Computed values

Ba4TiSn3O12 (space group Im-3m) by PBEsol (remark: doubtful: it includes the strain energy of another functional's geometry) -> BaTiO3–BaSnO3 mixing energy (R3m endmembers as reference) -2.320 meV per atom